DFT results

r²SCAN run on Ir3Y2Ge5 (Ibam) finished: 4d orbital population per Y atom (occupied states) = 2.1, mean energy of the filled yttrium 4d states measured from the Fermi level = -2.90 eV, 5d orbital population per Ir atom (occupied states) = 8.1, mean energy of the filled iridium 5d states measured from the Fermi level = -3.36 eV, 4s orbital population per Ge atom (occupied states) = 1.4, mean energy of the filled germanium 4s states measured from the Fermi level = -9.41 eV
r²SCAN run on CuScSi (Pnma) finished: 3d orbital population per Sc atom (occupied states) = 1.9, mean energy of the filled scandium 3d states measured from the Fermi level = -2.26 eV, 3d orbital population per Cu atom (occupied states) = 9.7, mean energy of the filled copper 3d states measured from the Fermi level = -3.80 eV, 3p orbital population per Si atom (occupied states) = 3.5, mean energy of the filled silicon 3p states measured from the Fermi level = -3.08 eV
r²SCAN run on Rb2AgS3C3N3 (P21/c) finished: 2p orbital population per N atom (occupied states) = 3.7, normalized first moment of the occupied N 2p projected density of states about the VBM = -3.44 eV, 3p orbital population per S atom (occupied states) = 4.3, normalized first moment of the occupied S 3p projected density of states about the VBM = -2.67 eV
r²SCAN run on Ni7InP2 (I4/mmm) finished: 3d orbital population per Ni atom (occupied states) = 8.9, mean energy of the filled nickel 3d states measured from the Fermi level = -2.19 eV, 5s orbital population per In atom (occupied states) = 1.3, mean energy of the filled indium 5s states measured from the Fermi level = -6.97 eV, 5p orbital population per In atom (occupied states) = 2.6, mean energy of the filled indium 5p states measured from the Fermi level = -3.96 eV
r2SCAN+rVV10 run on C18H14F4I2N4 (C2/m) finished: 2p orbital population per C atom (occupied states) = 2.6, normalized first moment of the occupied C 2p projected density of states about the VBM = -5.28 eV, 1s orbital population per H atom (occupied states) = 0.6, normalized first moment of the occupied H 1s projected density of states about the VBM = -5.09 eV, 2p orbital population per N atom (occupied states) = 3.6, normalized first moment of the occupied N 2p projected density of states about the VBM = -3.59 eV
r²SCAN run on Co7Mo6 μ phase finished: 4d orbital population per Mo atom (occupied states) = 5.3, mean energy of the filled molybdenum 4d states measured from the Fermi level = -2.66 eV, 3d orbital population per Co atom (occupied states) = 7.7, mean energy of the filled cobalt 3d states measured from the Fermi level = -2.80 eV
r2SCAN+rVV10 run on SnMnCu2Te3S (Cm) finished: 5p orbital population per Sn atom (occupied states) = 2.2, 5s orbital population per Te atom (occupied states) = 1.8, normalized first moment of the occupied Te 5s projected density of states about the VBM = -11.67 eV, 5p orbital population per Te atom (occupied states) = 4.6, normalized first moment of the occupied Te 5p projected density of states about the VBM = -3.15 eV, 3p orbital population per S atom (occupied states) = 4.8
r2SCAN+rVV10 run on Hf2PbNa2Te6 (C2/m) finished: 5p orbital population per Te atom (occupied states) = 4.6, normalized first moment of the occupied Te 5p projected density of states about the VBM = -2.12 eV
r²SCAN run on PdAgP2O7 (C2) finished: 4d orbital population per Ag atom (occupied states) = 9.6, normalized first moment of the occupied Ag 4d projected density of states about the VBM = -2.34 eV, 4d orbital population per Pd atom (occupied states) = 8.3, normalized first moment of the occupied Pd 4d projected density of states about the VBM = -2.46 eV, 3p orbital population per P atom (occupied states) = 1.1, normalized first moment of the occupied P 3p projected density of states about the VBM = -6.52 eV
r²SCAN run on MgZr2Nb (C2/m) finished: 4d orbital population per Zr atom (occupied states) = 3.2, mean energy of the filled zirconium 4d states measured from the Fermi level = -1.47 eV, 4d orbital population per Nb atom (occupied states) = 4.3, mean energy of the filled niobium 4d states measured from the Fermi level = -1.71 eV
r²SCAN run on Ga12CoSc4 (Im-3m) finished: 4p orbital population per Ga atom (occupied states) = 2.1, mean energy of the filled gallium 4p states measured from the Fermi level = -3.78 eV
r²SCAN run on ZnIr2La3 (Pnma) finished: 5d orbital population per La atom (occupied states) = 2.2, mean energy of the filled lanthanum 5d states measured from the Fermi level = -2.27 eV, 4f orbital population per La atom (occupied states) = 0.2, mean energy of the filled lanthanum 4f states measured from the Fermi level = -1.96 eV, 5d orbital population per Ir atom (occupied states) = 8.1, mean energy of the filled iridium 5d states measured from the Fermi level = -2.46 eV
r2SCAN+rVV10 run on Bi2Sr6SbN (P21/c) finished: 5p orbital population per Sb atom (occupied states) = 5.0, normalized first moment of the occupied Sb 5p projected density of states about the VBM = -0.88 eV, 2p orbital population per N atom (occupied states) = 4.9, normalized first moment of the occupied N 2p projected density of states about the VBM = -1.33 eV
r²SCAN run on AlFe4Ge (Pmc21) finished: 4p orbital population per Ge atom (occupied states) = 3.2, mean energy of the filled germanium 4p states measured from the Fermi level = -4.61 eV
r²SCAN run on ZnPt6Mn (P4/mmm) finished: 3d orbital population per Mn atom (occupied states) = 5.5, mean energy of the filled manganese 3d states measured from the Fermi level = -2.84 eV, 5d orbital population per Pt atom (occupied states) = 9.0, mean energy of the filled platinum 5d states measured from the Fermi level = -3.43 eV, 3d orbital population per Zn atom (occupied states) = 10, mean energy of the filled zinc 3d states measured from the Fermi level = -7.15 eV
r2SCAN+rVV10 run on C2H9N4O5P (P-1) finished: 2p orbital population per O atom (occupied states) = 5.0, normalized first moment of the occupied O 2p projected density of states about the VBM = -2.83 eV, 2p orbital population per N atom (occupied states) = 4.1, normalized first moment of the occupied N 2p projected density of states about the VBM = -4.91 eV
r2SCAN+rVV10 run on PdAgCs2Br5 (P4/mmm) finished: 5p orbital population per Cs atom (occupied states) = 6.0, normalized first moment of the occupied Cs 5p projected density of states about the VBM = -7.34 eV, 4d orbital population per Ag atom (occupied states) = 9.8, normalized first moment of the occupied Ag 4d projected density of states about the VBM = -2.95 eV, 4d orbital population per Pd atom (occupied states) = 9.0, normalized first moment of the occupied Pd 4d projected density of states about the VBM = -1.72 eV
r²SCAN run on Sc6Ge2As3Te (C2/m) finished: 3d orbital population per Sc atom (occupied states) = 1.8, mean energy of the filled scandium 3d states measured from the Fermi level = -2.09 eV, 4s orbital population per Ge atom (occupied states) = 1.5, mean energy of the filled germanium 4s states measured from the Fermi level = -7.89 eV, 4p orbital population per Ge atom (occupied states) = 3.3, mean energy of the filled germanium 4p states measured from the Fermi level = -1.43 eV
r²SCAN run on Sn2PtY (Cmcm) finished: 4d orbital population per Y atom (occupied states) = 2.0, mean energy of the filled yttrium 4d states measured from the Fermi level = -2.42 eV, 5d orbital population per Pt atom (occupied states) = 9.1, mean energy of the filled platinum 5d states measured from the Fermi level = -3.97 eV, 5s orbital population per Sn atom (occupied states) = 1.3, mean energy of the filled tin 5s states measured from the Fermi level = -8.27 eV
r²SCAN run on Nb2ZrGe (Cmcm) finished: 4d orbital population per Zr atom (occupied states) = 3.1, mean energy of the filled zirconium 4d states measured from the Fermi level = -1.90 eV, 4d orbital population per Nb atom (occupied states) = 4.2, mean energy of the filled niobium 4d states measured from the Fermi level = -1.93 eV, 4s orbital population per Ge atom (occupied states) = 1.3, mean energy of the filled germanium 4s states measured from the Fermi level = -9.11 eV
r2SCAN+U run on Fe4Ac3SrO12 (Amm2) finished: 2p orbital population per O atom (occupied states) = 5.0, mean energy of the filled oxygen 2p states measured from the Fermi level = -2.86 eV
r²SCAN run on Rh8SbTe2 (Immm) finished: 5s orbital population per Te atom (occupied states) = 1.6, mean energy of the filled tellurium 5s states measured from the Fermi level = -13.35 eV, 5p orbital population per Te atom (occupied states) = 3.8, mean energy of the filled tellurium 5p states measured from the Fermi level = -5.60 eV
r²SCAN run on Nb4C3S (P63/mmc) finished: 4d orbital population per Nb atom (occupied states) = 4.0, mean energy of the filled niobium 4d states measured from the Fermi level = -4.33 eV, 2p orbital population per C atom (occupied states) = 3.2, mean energy of the filled carbon 2p states measured from the Fermi level = -4.69 eV, 3p orbital population per S atom (occupied states) = 4.5, mean energy of the filled sulfur 3p states measured from the Fermi level = -5.73 eV
r²SCAN run on Ga2NiAc (Cmmm) finished: 6d orbital population per Ac atom (occupied states) = 2.2, mean energy of the filled actinium 6d states measured from the Fermi level = -2.58 eV, 5f orbital population per Ac atom (occupied states) = 0.4, mean energy of the filled actinium 5f states measured from the Fermi level = -2.65 eV, 3d orbital population per Ni atom (occupied states) = 8.8, mean energy of the filled nickel 3d states measured from the Fermi level = -1.89 eV